We ran DFT-r2SCAN on Hf2NbMn3 (No. 194) and found that its density is 10.13 g/cm³, its energy above competing phases is 27 meV/atom, its cohesive energy is 4.92 eV/atom and its states at Fermi level is 0.80 per eV per atom.

We ran DFT-r2SCAN on Al2Ir2O7 (No. 119) and found that its density is 8.40 g/cm³, its energy above competing phases is 443 meV/atom, its cohesive energy is 5.33 eV/atom and its states at Fermi level is 0.12 per eV per atom.

When ordered Mg0.75Zn0.25S (No. 215) is calculated with DFT-r2SCAN, the density is 2.54 g/cm³, the energy above competing phases is 32 meV/atom and the cohesive energy is 3.76 eV/atom.

When Hg3ZnSe4 (I-42m) is calculated with r2SCAN+rVV10, the density is 7.51 g/cm³, the energy above competing phases is 24 meV/atom and the cohesive energy is 2.21 eV/atom.

We ran DFT-PBEsol on ordered Sr0.25Ca0.75O (No. 65) and found that its density is 3.93 g/cm³ and its energy above competing phases is 27 meV/atom.

When BaAgBiSe3 (No. 11) is calculated with r2SCAN+rVV10, the density is 6.69 g/cm³, the energy above competing phases is 8 meV/atom and the cohesive energy is 3.71 eV/atom.

When SrTa2O6 (No. 62) is calculated with DFT-r2SCAN, the density is 7.64 g/cm³, the energy above competing phases is -30 meV/atom and the cohesive energy is 7.16 eV/atom.

When Y3Zn4Si4 (No. 71) is calculated with DFT-r2SCAN, the density is 5.37 g/cm³, the energy above competing phases is 101 meV/atom, the cohesive energy is 3.87 eV/atom and the states at Fermi level is 0.45 per eV per atom.

We ran r2SCAN+rVV10 on BaSn3S4 (No. 14) and found that its density is 4.83 g/cm³, its energy above competing phases is 62 meV/atom and its cohesive energy is 4.09 eV/atom.

We ran DFT-r2SCAN on TiMn (No. 221) and found that its density is 6.13 g/cm³, its energy above competing phases is -14 meV/atom, its cohesive energy is 4.07 eV/atom and its states at Fermi level is 0.90 per eV per atom.

We ran DFT-r2SCAN on Zn2GeSiP4 (No. 82) and found that its density is 3.80 g/cm³, its energy above competing phases is 0 meV/atom and its cohesive energy is 3.48 eV/atom.

We ran r2SCAN+U on Ag2CuMnO4 (No. 12) and found that its density is 6.83 g/cm³ and its energy above competing phases is -42 meV/atom.